Computed values

According to r²SCAN, Zn3Al2Cr12Se24 in I-4m2 has a mean electron effective mass of 0.45 m_e.
According to r2SCAN+rVV10, Na2SrZnSb2 in #26 has a mean electron effective mass of 0.12 m_e.
According to r2SCAN+U+rVV10, CsUVCl6 in P312 has a mean electron effective mass of 12.00 m_e.
According to r2SCAN+rVV10, RbSnBrF2 in P21/m has a mean electron effective mass of 1.30 m_e.
At the r2SCAN+U level, HgNiGe2O6 in #15 shows a mean electron effective mass of 0.34 m_e.
At the r2SCAN+U level, fresnoite-type Na2VO(P2O7) shows a mean electron effective mass of 23.00 m_e.
At the r2SCAN+rVV10 level, C12H8Br2N2O2 in #14 shows a mean electron effective mass of 14.00 m_e.
At the r2SCAN+rVV10 level, CsCaDyBr6 in #163 shows a mean electron effective mass of 6.50 m_e.
According to r2SCAN+rVV10, C3H12Li2N6O7S in #15 has a mean electron effective mass of 1.90 m_e.
At the r2SCAN+U level, Sr6NiRu2O12 in #12 shows a mean electron effective mass of 38.00 m_e.
According to r²SCAN, Ag3Ga2AlSe6 in #82 has a mean electron effective mass of 0.14 m_e.
At the r²SCAN level, KAgHfSeS2 in #11 shows a mean electron effective mass of 0.87 m_e.